With LAK, we obtain for a neutral nitrogen monovacancy (V_N) (site 5 of 6) in Al5InN6 in Cm, no. 8 (36-atom host supercell) (remark: doubtful) a net spin moment of the cell of 0.001 μB and a largest spin moment on one atom of 0.000 μB.